RPBE ΔSCF on r²SCAN+rVV10 geometries gives a surface W atom (bonded to 10 W, and to Al of the adsorbate; level with the adsorbate-free surface's top heavy atom; W-W 2.69 to 3.17 Å, W-adsorbate Al 3.14 Å) beside the adsorbed product of the step AlCl3 → AlCl2* + Cl* on clean W(110) (at a coverage of 0.88/nm²) (remark: its lab check passed, but had no case like this; the product may have lower forms) a W 4f7/2 binding energy (referenced to the Fermi level, calibrated to one measured line) of 31.22 eV and a binding energy offset of the tungsten 4f7/2 photoemission peak from the substrate's own peak of -0.17 eV.